{"compound": "Sr2GeO4", "space_group": "P2_1/m", "system": "(100)-oriented surface, 10.8 Å thin film", "method": "PBEsol", "valence band maximum below the vacuum level [eV]": 5.76}
{"compound": "CdZn2Se2Te", "space_group": "P3m1", "system": "(11-20) surface, 4.2 Å film", "method": "HSE06", "valence band maximum below the vacuum level [eV]": 6.24}
{"compound": "Si", "system": "(311)-oriented surface, slab thickness 13.1 Å, H-passivated", "method": "LDA", "valence band maximum below the vacuum level [eV]": 4.95}
{"compound": "EuFCl", "space_group": "P4/nmm", "system": "(100)-oriented surface, 8.0 Å thin film", "method": "r2SCAN", "valence band maximum below the vacuum level [eV]": 2.24}
{"compound": "BiTaO4", "space_group": "Cm", "system": "(010)-oriented surface, 7.9 Å thin film", "method": "WC", "valence band maximum below the vacuum level [eV]": 6.33}
{"compound": "Rb2PdSSe", "space_group": "Cmc2_1", "system": "(100)-oriented surface, 3.7 Å thin film", "method": "PBEsol", "valence band maximum below the vacuum level [eV]": 3.01}
{"compound": "CaAuSb", "space_group": "P6_3mc", "system": "(10-10)-oriented surface, 12.1 Å thin film", "method": "HSE06", "valence band maximum below the vacuum level [eV]": 4.21}
{"compound": "KCNS", "system": "(010)-cut slab, t ≈ 13 Å, outermost S atoms replaced with O", "method": "optB88-vdW", "valence band maximum below the vacuum level [eV]": 5.86}
{"compound": "AcSCl", "space_group": "F-43m", "system": "(110)-oriented surface, 7.4 Å thin film", "method": "HISS", "valence band maximum below the vacuum level [eV]": 5.68}
{"compound": "SrBeAsH", "space_group": "P3m1", "system": "(11-20)-oriented surface, 4.0 Å thin film", "method": "HSE06", "valence band maximum below the vacuum level [eV]": 4.52}
{"compound": "chalcopyrite BeGeN2", "system": "(110)-oriented surface, 7.4 Å thin film", "method": "r2SCAN", "valence band maximum below the vacuum level [eV]": 6.07}
{"compound": "Ba2Nb2O7", "space_group": "C2/m", "system": "(110)-oriented surface, 6.2 Å thin film", "method": "HSE06", "valence band maximum below the vacuum level [eV]": 7.04}
{"compound": "HfMnO4", "space_group": "P2/c", "system": "(010)-oriented surface, 15.4 Å thin film", "method": "HSE06", "remark": "not the ground state", "valence band maximum below the vacuum level [eV]": 8.52}
{"compound": "Fr4RbBr5", "space_group": "Immm", "system": "(001)-oriented surface, 12.8 Å thin film", "method": "HISS", "valence band maximum below the vacuum level [eV]": 6.52}
{"compound": "KTlCdSnTe4", "space_group": "I222", "system": "(001)-oriented surface, 12.7 Å thin film", "method": "optB88-vdW", "valence band maximum below the vacuum level [eV]": 5.54}
{"compound": "FrAsH", "space_group": "C2/m", "system": "(010)-oriented surface, 5.7 Å thin film", "method": "HSEsol", "valence band maximum below the vacuum level [eV]": 2.02}
{"compound": "CaCu2S2", "space_group": "P-3m1", "system": "(11-20)-oriented surface, 15.4 Å thin film", "method": "r2SCAN+D4", "valence band maximum below the vacuum level [eV]": 4.00}
{"compound": "CuVO3", "space_group": "Cm", "system": "(010)-oriented surface, 9.4 Å thin film", "method": "r2SCAN", "valence band maximum below the vacuum level [eV]": 4.88}
{"compound": "MgZn2SSe2", "space_group": "Imm2", "system": "(010)-oriented surface, 10.0 Å thin film", "method": "r2SCAN", "valence band maximum below the vacuum level [eV]": 6.10}
{"compound": "Rb2VF2Cl4", "space_group": "C2/m", "system": "(110)-oriented surface, 11.2 Å thin film", "method": "HSE06", "valence band maximum below the vacuum level [eV]": 7.60}
{"compound": "fluorite-type RaF2", "system": "(110)-oriented surface, 9.0 Å thin film", "method": "HISS", "valence band maximum below the vacuum level [eV]": 8.38}
{"compound": "TiSiC2", "space_group": "P3m1", "system": "(11-20)-oriented surface, 9.7 Å thin film", "method": "r2SCAN", "valence band maximum below the vacuum level [eV]": 4.31}
{"compound": "CdHgSSe", "space_group": "P3m1", "system": "(11-20) surface, 8.5 Å film", "method": "LDA", "valence band maximum below the vacuum level [eV]": 5.82}
{"compound": "ZrSnTe4", "space_group": "Cmc2_1", "system": "two-dimensional (2D) nanosheet, 2 monolayers", "method": "MS-B86bl", "valence band maximum below the vacuum level [eV]": 4.44}
{"compound": "Pt3NiO8", "space_group": "R-3m", "system": "two-dimensional (2D) nanosheet, thickness 1 layer", "method": "LDA", "valence band maximum below the vacuum level [eV]": 7.46}
{"compound": "Li3AcBi2", "space_group": "P-3m1", "system": "(11-20)-oriented surface, 9.5 Å thin film", "method": "HSE06", "valence band maximum below the vacuum level [eV]": 3.93}
{"compound": "Cs2SrSn2Se4", "space_group": "C2/m", "system": "(010)-oriented surface, 8.5 Å thin film", "method": "PBEsol", "remark": "doubtful: the cells may differ in a second way, such as a distortion that only some of them made, so their differences needn't come from the stated change", "valence band maximum below the vacuum level [eV]": 4.18}
{"compound": "Ge4SSe3", "system": "B substituting for Ge (site 3 of 4) in a sheet, 1 in 16", "method": "HSE06", "valence band maximum below the vacuum level [eV]": 3.54}
{"compound": "SbTeCl", "space_group": "P3m1", "system": "two-dimensional (2D) nanosheet, thickness 1 layer", "method": "HSE06+D3(BJ)", "remark": "doubtful", "valence band maximum below the vacuum level [eV]": 7.19}
{"compound": "ScBN2", "space_group": "P3m1", "system": "(11-20)-oriented surface, 6.1 Å thin film", "method": "PBEsol", "valence band maximum below the vacuum level [eV]": 2.77}
{"compound": "InGaWO6", "space_group": "P-421m", "system": "(100) surface, 4.7 Å film", "method": "PBEsol", "valence band maximum below the vacuum level [eV]": 7.54}
{"compound": "β-PbO2", "system": "(001)-oriented surface, 8.5 Å thin film", "method": "r2SCAN", "valence band maximum below the vacuum level [eV]": 6.76}